First-principles data

Task: estimate the DFT (r2SCAN) result for trigonal Ti8In4BN3 (P-3m1).
Answer: ħω_p (intraband, unscreened) 2.77 eV, lowest principal unscreened plasma frequency 2.18 eV, lowest volume plasmon energy Ep 14.29 eV, solar absorptivity of the opaque material 46 %, daylight transmittance of a 10 nm film 22 % and width of the energy range where the principal components of Re ε differ in sign 0.00 eV

Task: estimate the DFT (r2SCAN) result for Ga6Ge5 (R-3c).
Answer: Ge 4p PDOS per atom integrated over occupied states 2.8 and barycentre of the filled part of the Ge 4p band referenced to the Fermi energy -3.13 eV

Task: estimate the r2SCAN+U result for rhombohedral HgMn3O7 (R-3).
Answer: abs(m_spin) on Mn (SOC) 2.60 μ_B and total spin moment (SOC included) 9.00 μB per formula unit

Task: estimate the DFT (r2SCAN) result for BaAg2CuV2O8 (P-1).
Answer: V 3d PDOS per atom integrated over occupied states 3.0, band center ε_3d − E_VBM of occupied V states -4.01 eV, O 2p PDOS per atom integrated over occupied states 4.9 and band center ε_2p − E_VBM of occupied O states -3.23 eV